Simulation summary

crystal, symmetry, system, method, remark, result
V2Pt2Se5Te3, P3m1, on the lattice of Ta2Pt2Se5Te3, rVV10, -, B0 30 GPa
tetragonal VNb₅Sn₂, P4̄m2, -, r²SCAN, -, calculated density 8.631 g/cm³
rhombohedral PtSSe, R3̄m, R-3m order with 38% unlike pairs, rev-vdW-DF2, -, ΔEf -0.40 eV per atom
orthorhombic ordered In₀.₆Al₀.₄Sb₀.₄As₀.₆, Imm2, -, GGA-PBEsol, -, average volume per atom 28.4 Å³/atom
tetragonal Sc₅Ag₄Si, P4/mmm, -, GGA-PBEsol, "doubtful: the average over energy may be far from the value at the Fermi level itself, and can even change the other way", electronic DOS in a window of about ±0.2 eV centered on the Fermi energy 0.901 states/eV per atom
Ti2TaNbCo12, P4/mmm, +0.8% uniaxial strain along [100], SevenNet-0 (machine-learned potential), -, E(ε) − E(0) 0.204 meV per atom; uniaxial stress (tension positive) 0.700 GPa
tetragonal RuAl₂B₂, P4/mbm, -, GGA-PBEsol, -, wavenumber of the lowest-lying optical phonon at the Brillouin zone centre (negative if imaginary) 146.2 cm⁻¹
orthorhombic CaSe₂, Pnnm, -, r²SCAN, -, average volume per atom 29.2 Å³/atom
tetragonal Nb₅Ni₃, P4/mmm, -, HLE17, -, electronic DOS in a window of about ±0.2 eV centered on the Fermi energy 0.907 states/eV per atom
orthorhombic AgFe₂SbTe₄, Aem2, -, r²SCAN, doubtful: it relaxed to a cell whose proportions differ from the given one's by over 8%, average volume per atom 31.7 Å³/atom
PbN3Br, P21/m, -, evGW0@PBEsol, -, calculated min. direct gap 4.178 eV; median photon energy of the optical transitions 6.465 eV
tetragonal Na₂CuPS₄, I4̄2m, -, MACE-MPA-0 (machine-learned potential), without LO-TO splitting, highest Γ-point phonon frequency 444 cm⁻¹
tetragonal CaSnTe₂, P4/mmm, -, GLLB-SC, -, hole effective mass (harmonic mean over directions) 0.053 m₀
3R-molybdenum(IV) selenide, -, +2% uniaxial strain along [0001], r2SCAN+D3(BJ), -, average volume per atom 20.8 Å³/atom
monoclinic Hf₂VS₂Se₄, Cm, "+2% biaxial strain in the (001) plane, other dimensions held", HSE06+D3(BJ), -, maximum local spin moment 1.244 μB
cubic LaPd₃B, Pm3̄m, -, HSE, -, calculated Eg 0.00 eV